Calculated properties

According to DFT-PBEsol, Sn2GePb2 (Imm2) has an elastic Debye temperature of 153.9 K.
At the PET-OMAD-S (machine-learned potential) level, In6P2AsSb3 (Pmm2) shows an elastic Debye temperature of 214.3 K.
According to DFT-PBEsol, AlGaSbAs (Cm) has an elastic Debye temperature of 296.7 K.
According to DFT-PBEsol, B4PAsSb2 (P3m1) has an elastic Debye temperature of 586.7 K.
At the r2SCAN+rVV10 level, marcasite-type RuAs2 (Pnnm) shows an elastic Debye temperature of 492.7 K.
According to PET-OMat-S (machine-learned potential), Si2CSn (Pmm2) has an elastic Debye temperature of 324.1 K.
According to DFT-PBE, Ga2AlSb3 (I-4m2) has an elastic Debye temperature of 259.4 K.
According to DFT-PBEsol, B1 zirconium(IV) carbide (remark: doubtful) has an elastic Debye temperature of 707.8 K. As measured, it has a Debye temperature of 700 K (from elastic constants, per gram-atom of alloy).